| Crystal | Space group | Case | Method | E$_{strained}$ − E$_{unstrained}$ [meV per atom] | τ [GPa] |
|---|---|---|---|---|---|
| anatase TiO2 | I41/amd | +2.25% shear strain between [001] and [110] | r2SCAN | 0.937 | 1.182 |